DFT results

At the ωB97M-V/SMD//B3LYP-D4 with no outer waters and a literature proton hydration energy level, the deprotonation of [WO2(H3SiO4)2(H2O)2] in water to give [WO2(H3SiO4)2(OH)]⁻, H2O and H⁺ (ligand, in any protonation state: silicate) (remark: this method missed its lab check; the method's mean absolute error on like measurements is 4.1 log units) shows a pKa at 25 °C of 0.9 and a standard Gibbs energy of reaction at 25 °C of 5.1 kJ/mol.
According to r2SCAN ΔSCF on r2SCAN+rVV10 geometries, a C atom (in a molecule with no bond to the surface; bonded to 3 H and C; one of 4 alike) of intact adsorbed SiH3(NiPr2) on bare (111)-oriented iridium surface (surface coverage 0.98 nm⁻²) (remark: not checked against measurements; at best metastable, as a reacted form is lower) has a core-level C 1s binding-energy shift (relative to C bonded to 3 H and C in gaseous SiH3(NiPr2), after adding the adsorbate-free surface's work function) of -1.24 eV, an initial-state part of the C 1s shift (relative to C bonded to 3 H and C in gaseous SiH3(NiPr2), after adding the adsorbate-free surface's work function) of 0.70 eV and a final-state (screening) part of the C 1s shift (relative to C bonded to 3 H and C in gaseous SiH3(NiPr2), after adding the adsorbate-free surface's work function) of -1.94 eV.
According to RPBE//rev-vdW-DF2, NbBr5 adsorbed on the Si-terminated NbSi2(10-12) surface precovered with 13.7 Si atoms/nm² (1.53 nm² surface supercell) (remark: the same calculation in rev-vdW-DF2 missed its lab check on clean surfaces; the surface itself rearranges; an adsorbed state may be short-lived; it may split as it lands; the layer has a lower arrangement that the search missed) has a change in adsorption energy from the clean surface (positive if weaker) of 0.76 eV.
According to HISS, H at an interstitial site in amorphous In-Si oxide (In:Si = 14:1 at. ratio) (remark: a learned potential made the glass; not checked against measurements; some of its traps are shallow in r2SCAN, and may ionise in a larger cell) has a standard deviation over sites of the energy as a hydroxyl beside two trapped electrons less that as a hydride (charge -1) of 0.42 eV.
According to r2SCAN, C-site Si at the C-core 30° partial (Shockley type, basal plane) in silicon carbide (P6_3mc) (4H polytype, Burgers vector 1/3⟨1-100⟩, line along ⟨11-20⟩, glide plane (0001), core structure: glide set, with its core atoms paired along the line, one defect per 12.3 Å of line) has a distance from Si to its nearest atom (in the bulk, charge 0) of 2.15 Å, a Löwdin charge of Si (in the bulk, charge 0) of -0.21 e and a relaxation volume (in the bulk, charge 0) of 15.7 Å³.
At the rev-vdW-DF2 level, the band of the antisymmetric C-H stretch of CH3 bonded to Si (5 modes per cell) at the reacting site after the step O-H* + HfCl4 → O-HfCl3* + HCl on α-cristobalite SiO2(101) with 2.4 OSiMe3 and 2.4 OH per nm² (1.6 nm² cell) (remark: one of several forms of this termination; the product may have lower forms) shows a mean length of the stretching bonds of 1.101 Å.
According to r2SCAN, an O atom (bonded to 2 In and 1 Ga; 1.83 Å from the defect) at interstitial H (charge +1; as a hydroxyl; nearest metals In at 2.5 Å, In at 2.6 Å, Ga at 2.6 Å, In at 3.0 Å and In at 3.3 Å) in amorphous ternary oxide containing indium and gallium in a mole ratio of 2 to 1 (remark: such values missed their lab check; a learned potential made the glass) has a quadrupole coupling C_Q of ¹⁷O of -3.14 MHz and a field-gradient asymmetry η of 0.85.
According to PBEsol ΔSCF on r2SCAN+rVV10 geometries, a C atom (in C5H12AlO; bonded to 3 H and Al) of reacted AlMe2(OiPr) (split into C5H12AlO (on Ta) and H (on Ta)) on bare Ta(110) (coverage 0.81 per nm²) (remark: its lab check passed, but had no case like this; other products may be lower; a charge-transfer final state, so the main line may lie higher) has a core-level C 1s binding energy (from the Fermi level, calibrated to one measured line) of 283.83 eV.
At the HISS level, Mn_{Sn} in tetragonal rutile tin dioxide (M_tot = 3 μ_B at q = 0, M_tot = 4 μ_B at q = -1) (remark: such values missed their lab check) shows an emission width at 0 K (hole capture at charge -1) of 0.57 eV.
At the RPBE on rescaled r2SCAN geometries level, the Ru_Al-O_i pair in aluminum (Fm-3m) (supercell size: 108 sites) (remark: not checked against measurements; may not be converged with the k-mesh) shows a binding energy (of the most stable configuration found, positive if they attract) of 0.033 eV.
At the r2SCAN level, Zn at the Σ3 symmetric tilt boundary with (111) boundary plane and [1-10] tilt axis in fcc Rh (1 solute atom per 0.75 nm²) (remark: this method missed its lab check) shows a segregation energy from a substitutional site in bulk Rh (negative if bound) (most stable site) of -0.10 eV.
At the HSE06 ΔSCF level, an N atom (bonded to 3 Si at 1.66 to 1.83 Å; 3.4 Å from the defect's centre; 2.5 Å into the amorphous Si3N4 from the interface) at an N vacancy (charge +1; 3.2 Å into the amorphous Si3N4 from the interface) in a stack of Si3N4 film on the Si(001) substrate (remark: atoms' shifts narrowly missed their lab check; one small model of the interface) shows a core-level N 1s binding-energy shift (relative to the same atom without the defect) of 1.02 eV.
According to r2SCAN, Br trapped at a vacancy of Os in OsAl (Pm-3m) (Br next to 8 Al and 6 Os) has a Bader charge of Br of -0.78 e and a Bader volume of Br of 19.4 Å³.
At the r2SCAN ΔSCF on r2SCAN+rVV10 geometries level, a surface O atom (bonded to H and Zr, and to Zr of the adsorbate; 0.2 Å above the adsorbate-free surface's top heavy atom) beside intact adsorbed Zr(NMe2)4 on hydroxylated (-111) surface of monoclinic ZrO2 with 4.5 bridging OH groups per nm² (surface coverage 0.75 nm⁻²) (remark: its lab check passed, but had no case like this; a bond of the surface opens) shows a core-level O 1s binding energy (from the vacuum level of the adsorbate-free surface, calibrated to one measured line) of 536.28 eV, a core-level O 1s binding-energy shift (relative to the substrate's own line) of 1.62 eV, an initial-state part of the O 1s shift (relative to the substrate's own line) of 0.72 eV and a final-state (screening) part of the O 1s shift (relative to the substrate's own line) of 0.90 eV.
At the r2SCAN-D4//ωB97X-D3(BJ) level, gaseous Cr(CO)4(N2) (name: tetracarbonyl(dinitrogen)chromium) shows a vertical ionization energy of 8.29 eV.
At the HSE06 ΔSCF on r2SCAN+rVV10 geometries level, a C atom (in C4H10Ga; bonded to 2 H, C and Ga; one of 2 alike) of reacted GaEt3 (split into C4H10ClGa (with Cl from the slab, on Cl) and C2H5 (on Ge)) on Si0.5Ge0.5(100)(2×1) surface with one chlorine atom bonded to each end of every dimer (surface coverage 0.82 nm⁻²) (remark: not checked against measurements; one random arrangement of the alloy; other products may be lower) shows a core-level C 1s binding-energy shift (relative to C bonded to 2 H, C and Ga in gaseous GaEt3) of -0.35 eV.
According to r2SCAN+rVV10, a bilayer of GaSe-type GaInSe2 (Se-Ga-In-Se from the bottom) with its upper layer shifted 5/6 of the cell's long diagonal from AbbA AccA stacking (sites lettered from the bottom, anions in capitals, AbbA BaaB is at 1/3) (remark: not checked against measurements) has an energy relative to AbbA BaaB stacking of 47.38 meV per unit cell, an interlayer spacing between the facing atomic planes of 3.612 Å and an electrostatic potential step (vacuum above minus below) of -471.6 mV.
According to r2SCAN+rVV10//rev-vdW-DF2, the reaction CH2N* → CH2* + N* on Al/Cu-terminated θ-CuAl2(101) (remark: the same calculation in rev-vdW-DF2 missed its lab check) has an activation barrier from the adsorbed reactant of 1.38 eV.
According to ωB97M-V/C-PCM//B3LYP-D4, the aqueous-phase reaction Si(CF3)(OH)2-OSiH3 + HF + H3O⁺ breaking the Si-O bond (cluster model of a low-k film or silane monolayer) (3 extra explicit H2O, [preassociated etchant] = 1 M, associative mechanism) (remark: this method missed its lab check; in ωB97M-V/SMD it lies below a neighboring minimum, so is no barrier from that side) has a Gibbs energy of the second transition state relative to the separated reactants (H transfer, 25 °C) of 31.2 kJ/mol.
According to PBEsol + Kubo-Greenwood, amorphous solid VSi2 (melt-quenched, FM initial guess, clamped nuclei, spin channels combined in parallel) (remark: this method missed its lab check on glasses; spin mixing could raise it; such Si-rich glasses come out far too low; not fully relaxed; a learned potential made the glass) has a residual resistivity of 198 μΩ cm.
At the PBE0-D3(BJ)/SMD//B3LYP-D4 level, the rupture of the B–O bond of B(OH)2-OSi(OH)3 (a molecular model of borosilicate glass) by the HF2⁻ anion in water (1 further explicit water, etchant at 1 mol/L, associative path) (remark: this method missed its lab check; with so few waters the separated reactants lie too high, so the etchant seems too reactive) shows a Gibbs energy of the reactant complex relative to the separated reactants (25 °C) of -2.5 kJ/mol, a Gibbs energy of the first transition state relative to the separated reactants (B-F forms and H transfer, 25 °C) of 34.9 kJ/mol, a Gibbs energy of the intermediate relative to the separated reactants (adduct, 25 °C) of -0.6 kJ/mol, a Gibbs energy of the second transition state relative to the separated reactants (B-O breaks and H transfer, 25 °C) of 48.3 kJ/mol and a Gibbs energy of the product complex relative to the separated reactants (25 °C) of -18.5 kJ/mol.
At the ωB97M-V/SMD//B3LYP-D4 with no outer waters level, [Zr(H3SiO4)(OH)2(H2O)3]⁺ in aqueous solution (distorted octahedral, singlet, ligand bound by 1 O, protonated at O ×3; ligand, in any protonation state: silicate) shows an intrinsic atomic orbital charge on Zr of 1.75 e, an intrinsic atomic orbital charge on the H3SiO4 ligand of -0.45 e, a mean intrinsic atomic orbital charge per water ligand of 0.17 e, a mean intrinsic atomic orbital charge per hydroxide ligand of -0.41 e and an intrinsic atomic orbital charge on the most positive H of 0.446 e.
At the HSE06 on r2SCAN geometries level, Si_{i} migration in titanium tantalum nitride (TiTaN2) (I4_1/amd) (alloy with an ordered atomic arrangement) (remark: not checked against measurements; sensitive to the numerical settings; a hybrid on so coarse a k-mesh is unreliable in a metal) shows a migration barrier (along [100]) of 1.71 eV.
At the HISS + one-dimensional multiphonon theory with HSE06 coupling level, Re_{Al} in sapphire (alumina) (M_tot = 2 μ_B at q = 0, M_tot = 1 μ_B at q = -1) (remark: other routes probably dominate; such values missed their lab check badly, and real capture can be far faster) shows a direct multiphonon capture cross-section at 300 K (electron capture at charge 0) of 1.4e-22 cm².
According to HSE06 on r2SCAN geometries, an O atom (neighbours Zn at 1.97 Å (which has 4 O), Zn at 2.11 Å (4 O), In at 2.18 Å (5 O), In at 2.26 Å (6 O); 2.54 Å from the defect) at interstitial H (charge -1; as H on metal; nearest metals Zn at 1.6 Å, In at 1.9 Å, Zn at 2.4 Å, Zn at 3.1 Å and Zn at 3.4 Å) in amorphous ternary oxide containing indium and zinc in a mole ratio of 1 to 3 (remark: such values missed their lab check; a learned potential made the glass; usually not the lowest form at this charge; the sign means little, as η is near 1) has a quadrupole coupling C_Q of ¹⁷O of -2.04 MHz and a field-gradient asymmetry η of 0.85.
According to B3LYP-D4/C-PCM, the third saddle point along the aqueous H2O2-mediated Nb-O bond breaking of NbO(OH)2-ONbO(OH)2 (cluster model for Nb2O5), with H2O2 keeping its O-O bond (3 further explicit waters, etchant at 1 mol/L, a path on which the metal first binds the new group; at this point: H transfer) has a Nb-O distance (bond to the leaving group) of 2.453 Å and a magnitude of the imaginary frequency of 534 cm-1.
At the PW6B95-D3(BJ)//ωB97X-D3(BJ) level, the reactant-side complex (gas-phase protolysis, Zr(CH3O)2Cl2 + CH3OH → Zr(CH3O)3Cl + HCl) (spin-zero state) (remark: not checked against measurements) shows an enthalpy at 298 K relative to the separated reactants of -61.8 kJ/mol.
At the r2SCAN+rVV10 level, NO adsorbate on OH/NH-terminated β-Si3N4(0001) (6.0 OH nm⁻², 6.0 NH nm⁻²) (molecular adsorption, coverage 0.67 nm⁻²) (remark: the surface is metastable, as it has a lower form) shows a deformation energy of the surface of 0.01 eV, a deformation energy of the adsorbate of 0.00 eV, an interaction energy of the deformed adsorbate and surface of -0.24 eV, a nonlocal dispersion term of the adsorption energy of -0.11 eV, a zero-point energy change on adsorption of 0.03 eV and a highest harmonic wavenumber of the adsorbate of 1960 cm-1.
At the HSE06 on r2SCAN geometries level, an O atom (bonded to 1 In, 2 Ga and 1 Zn; 3.33 Å from the defect) at an O vacancy with one H 3.5 Å away (charge -1; as H on metal; the missing O was bonded to 3 In and 1 Ga; the metals nearest to the vacant site are In at 1.6 Å, In at 1.8 Å, In at 2.2 Å, Zn at 3.5 Å and Ga at 3.6 Å) in amorphous InGaZnO4 (remark: such values missed their lab check; a learned potential made the glass; metals trap two of the electrons, and in HSE06 such forms are almost never as stable as charge +1) shows a quadrupole coupling C_Q of ¹⁷O of 3.58 MHz.
At the rev-vdW-DF2 level, the splitting of surface-bound HCHO into surface-bound HCO and one H adatom on Mo(110) with C6H5C2H5 preadsorbed at an areal density of 1.7 nm⁻² (1.75 nm² cell, PhEt: ethylbenzene) (remark: not checked against measurements; the search may have missed a lower arrangement of the layer) shows a reaction energy (each species adsorbed separately) of -0.50 eV.
According to PBE0-D3(BJ)/SMD//B3LYP-D4, the wet-etch scission of the Si-N bond in the silicon-rich nitride cluster Si(SiH3)2(NH2)-NHSiH3 by H3PO4 (extra explicit waters: 3, etchant: 1 M, mechanism: associative) (remark: this method missed its lab check; the change with temperature is unreliable; rough, as its top isn't a saddle; ωB97M-V's Si-N barriers are far below those from measured etch rates) has a log10 of the Eyring rate per bond in s⁻¹ (80 °C, 1 mol/L of etchant) of 8.8 and a log10 of the Eyring rate per bond in s⁻¹ (160 °C, 1 mol/L of etchant) of 7.8.
According to rev-vdW-DF2, the band of the symmetric C-H stretch of CH3 bonded to N (one mode per cell) at the reacting site after the step Si-H* + Hf(NEtMe)4 → Si-NEtMe* + HfH(NEtMe)3 on (2×1)-reconstructed Si(100) surface with each dimer atom capped by a single H (1.2 nm² supercell) (remark: not checked against measurements; the product may have lower forms) has an infrared intensity (per cell, field normal to the surface) of 16 km/mol.